Computed values

| Formula | Symmetry | Case | Functional | Remark | Result | experimental value |
|---|---|---|---|---|---|---|
| tetragonal Mg$_2$O$_5$Zn$_3$ | I4/mmm, #139 | +3% biaxial strain in (001), no Poisson relaxation | DFT-HSE06 | - | calculated band gap 3.0 eV | Zn0.6Mg0.4O (alloy, wurtzite, P63mc): optical gap 4.35 eV (film, 298 K, direct-gap plot, excitonic edge, barrier layer, optical transmittance) |
| monoclinic Al$_3$AsInSb$_3$ | Pm, #6 | - | PET-MAD-S 1.6 (machine-learned potential) | - | E$_{form}$ -0.3 eV per atom | - |
| ZnSc2Zr | P4/mmm | - | DFT (LDA) | - | N(E) within ~0.2 eV of E$_F$ 1.136 states/eV per atom; ⟨v$_F$⟩ 2.165 10⁵ m/s | - |
| tetragonal As$_3$Ca$_4$Cu$_4$Sb | I4mm, #107 | - | DFT-PBEsol | without LO-TO splitting | ω$_{max}$(Γ) 229 cm^-1 | - |
| tetragonal Mg$_2$ScSn | P4/mmm, #123 | pressure: 6 GPa | DFT-r2SCAN | - | mean atomic volume 20 Å³ per atom | - |
| trigonal F$_6$LiNaSn | P312, #149 | - | QSGW | - | calculated minimum direct band gap 11.90 eV | - |
| rhombohedral Be$_2$Hg$_2$Te$_7$Zn$_3$ | R3m, #160 | - | DFT-r2SCAN | - | min. optical phonon freq. at Γ (imag. as negative) 17.06 cm^-1 | - |
| cubic F$_6$FeNb | Fm-3m, #225 | +0.5% (001) biaxial strain | MVS | - | N(E) within ~0.2 eV of E$_F$ 0.600 states/eV per atom; spin polarization near E$_F$ -100 %; highest spin magnetic moment among all atomic sites 3.802 μB | - |